1. D022 HfGa₃, (100)-oriented surface: r2SCAN meta-GGA surface energy σ 1.49 J m⁻²
2. O1-NiO2 [P-3m1], (0001) surface, no spin: r2SCAN+U+rVV10 surface energy σ 0.20 J m⁻²
3. NaLi4Mg4Zn6Al5Te20 [I-4], (310) surface: r2SCAN meta-GGA (remark: may be polar) surface energy σ 0.41 J m⁻²
4. vanadium monoxide (VO) [No. 59], (201)-oriented surface: r2SCAN meta-GGA surface energy σ 1.91 J m⁻²
5. Ca₃Mg₅F₁₆ [No. 13], (410)-oriented surface: r2SCAN+rVV10 surface energy σ 0.85 J m⁻²
6. GeI2 [P63/m], (12-30) surface: r2SCAN+rVV10 surface energy σ 0.16 J m⁻²
7. Pd₂GaSi [No. 4], (101)-oriented surface: r2SCAN meta-GGA surface energy σ 0.89 J m⁻²
8. P2O3 [P21], (001) surface: r2SCAN+rVV10 surface energy σ 0.11 J m⁻²
9. TlBiO₃ [No. 29], (010)-oriented surface: r2SCAN+rVV10 surface energy σ 0.66 J m⁻²
10. HfMo [No. 221], (110)-oriented surface: r2SCAN meta-GGA surface energy σ 2.13 J m⁻²
11. Cu₂₈SiO₄ [No. 215], (100)-oriented surface: r2SCAN meta-GGA surface energy σ 1.20 J m⁻²
12. Mg₄Ir₆PtAs₆ [No. 229], (111)-oriented surface: r2SCAN meta-GGA surface energy σ 1.00 J m⁻²